Task: estimate the rev-vdW-DF2 result for an ordered monolayer of the phosphonic acid C6H6F9O3P (R-PO(OH)2 → RPO3H* + H*, R = 1H,1H,2H,2H-perfluorohexyl, H* on a surface anion) on Al2O3(0001) (α phase, clean surface) (coverage 2.56 molecules nm⁻², 1 per surface cell) (remark: not checked against measurements; protons moved, so the layer isn't quite the equation's product; includes a rearrangement of the surface).
Answer: reaction energy per molecule (from the uncoated surface and the gas, negative if favourable) -4.66 eV and reaction energy per area (from the uncoated surface and the gas, negative if favourable) -11.9 eV/nm²

Q: What does rev-vdW-DF2 give for an ordered monolayer of the thiol C2H6S (R-SH → RS* + H*, R = ethyl, H* on a surface anion) on bare Cu2O(111) (4.84 molecules per nm², 3 per cell) (remark: not checked against measurements; a non-stoichiometric surface may be more stable; the molecules pull a cation off the surface, and may etch it)?
A: The reaction energy per molecule (from the uncoated surface and the gas, negative if favourable) is -1.81 eV and the reaction energy per area (from the uncoated surface and the gas, negative if favourable) is -8.7 eV/nm².